Ag2Ga2S3Te [C2, monoclinic] by HSE => calculated band gap 1.90 eV
Au3Cu2Ag [C2/m, monoclinic] by PET-MAD-S 1.6 (machine-learned potential) => volume 15.7 Å³ per atom